Simulation summary

Task: estimate the r2SCAN+rVV10 result for 6-atom Al cluster on the W(110) surface (lowest-energy structure found, unreacted with the surface) (remark: this method missed its lab check).
Answer: island binding energy per atom with respect to well-separated adatoms (> 0 if bound) 0.36 eV, energy required to detach a single atom from the cluster onto the bare surface as an isolated adatom 0.45 eV, excess energy per atom relative to the bulk metal -0.90 eV, per-atom atomization energy of the supported cluster, to free atoms and the bare surface 4.64 eV, E_4 + E_2 − E_N (adsorbed clusters, N the total number of atoms) 0.47 eV and E_3 + E_3 − E_N (adsorbed clusters, N the total number of atoms) 0.64 eV

Task: estimate the rev-vdW-DF2 result for a 6-atom Sb cluster on α-cristobalite SiO2(101) with 4.9 single silanols per nm² (lowest form found, unreacted with the surface) (remark: the same calculation in r2SCAN+rVV10 missed its lab check).
Answer: island binding energy per atom with respect to well-separated adatoms (> 0 if bound) 2.28 eV, energy required to detach a single atom from the cluster onto the bare surface as an isolated adatom 2.72 eV, per-atom atomization energy of the supported cluster, to free atoms and the bare surface 2.47 eV, E_4 + E_2 − E_N (adsorbed clusters, N the total number of atoms) 1.03 eV and E_3 + E_3 − E_N (adsorbed clusters, N the total number of atoms) 2.57 eV